[r2SCAN+rVV10] Mg_6 cluster on Si(100)-(2×1) with H on both dimer atoms, one apiece (remark: this method missed its lab check; reactions weren't searched for, so a lower one may exist): energy of a surface-bond-breaking form relative to the ground-state intact form = -0.85 eV